Al2PAs in #216; DFT-PBE (remark: doubtful: it includes the strain energy of another functional's geometry); enthalpy of formation: -0.6 eV atom⁻¹
V3Na2S6Te in #189; rSCAN (remark: doubtful: it includes the strain energy of another functional's geometry); enthalpy of formation: -1.1 eV atom⁻¹
ZnNa2O2 in #72; DFT-PBE; enthalpy of formation: -1.4 eV atom⁻¹; vs experimental value: ZnNa2O2 (phase not stated): formation enthalpy -188 kcal/mol, or -1.63 eV/atom (298 K)
NiPtMnRu in #47; DFT-PBE; enthalpy of formation: -0.1 eV atom⁻¹
TiZrSi2 in #31; DFT (LDA) (remark: doubtful: it includes the strain energy of another functional's geometry); enthalpy of formation: -0.9 eV atom⁻¹
Sb10Se3 in #166; vdW-DF-C09; enthalpy of formation: -0.1 eV atom⁻¹
Al3Cu in #12; DFT-r2SCAN; enthalpy of formation: 0.0 eV atom⁻¹
Ti2SrBaO6 in #225; DFT-PBE; enthalpy of formation: -3.1 eV atom⁻¹
InCuF4 in #65; MS2 (remark: doubtful: it includes the strain energy of another functional's geometry); enthalpy of formation: -1.8 eV atom⁻¹
TaTlO4 in #36; SevenNet-l3i5 (machine-learned potential) (remark: doubtful); enthalpy of formation: -1.9 eV atom⁻¹
HfTeO4 in #65; DFT-PBE; enthalpy of formation: -2.2 eV atom⁻¹
Al4Pt in #68; MACE-MPA-0 (machine-learned potential); enthalpy of formation: -0.4 eV atom⁻¹
Mn5FeO8 in Cm; PBE+U; enthalpy of formation: -2.0 eV atom⁻¹
Zr2SrBaO6 in #38; DFT (LDA) (remark: doubtful: it includes the strain energy of another functional's geometry); enthalpy of formation: -3.8 eV atom⁻¹
PbAuNd in #194; r2SCAN+D3(BJ) (remark: doubtful: it includes the strain energy of another functional's geometry); enthalpy of formation: -0.7 eV atom⁻¹
W4S3Se5 in #156, ordered, space group P3m1, 25% unlike pairs; RPBE (remark: doubtful: it includes the strain energy of another functional's geometry); enthalpy of formation: -0.5 eV atom⁻¹